Within PBE, from the Fermi surface, N1 Pt1 Ti3 (I4/mcm) is found to have an average plasma frequency of 2.39 eV.
Within r2SCAN, from the Fermi surface, SrZnGe (P63/mmc) is found to have an average plasma frequency of 1.39 eV.
B1 Ba1 Ir1 (Cmce) was studied in r2SCAN, from the Fermi surface, where its average plasma frequency equals 1.78 eV.